Calculated properties

We ran r2SCAN+rVV10 on a surface Zr atom (bonded to 6 O, and to N of the adsorbate; 1.5 Å below the adsorbate-free surface's top heavy atom; one of 2 alike) beside intact adsorbed Sn(NMe2)4 on OH-terminated m-ZrO$_{2}$($\bar{1}$11) (4.5 bridging OH nm⁻²) (adsorbed at an areal density of 0.75/nm²) (remark: a bond of the surface opens) and found that its minimum bond distance r$_{min}$(Zr–O) is 2.09 Å, its Zr-O bond length (max) is 2.30 Å and its bond length between surface Zr and adsorbate N is 2.50 Å.